Computed values

crystal, space group, system, method, remark, formation energy [eV]
Hf4MgN5, I4/m, "neutral N interstitial, 30-atom cell, from the pure elements", SG4, doubtful: it includes the strain energy of another functional's geometry, 3.29
Ge5NbSi3Ti3, P2, "neutral Ti vacancy (next to 5 Ge, 2 Nb, 5 Si and 2 Ti), 36-atom cell, from the pure elements", DFT-r2SCAN, -, 3.78
ordered In0.125Ga0.875Se0.5S0.5, Pm, "neutral Se vacancy (site 2 of 4), 32-atom cell, from the pure elements", r2SCAN+D3(BJ)-ATM, -, 3.18
Y3Ru2Al9, Immm, "neutral Al vacancy (9-fold site), 42-atom cell, from the pure elements", DFT-r2SCAN, -, 2.17